Crystal	Symmetry	Method	Energy of mixing from FrAt and CsAt in the Pm-3m structure [meV/atom]
FrCs3At4	Im-3m	r2SCANh	0.714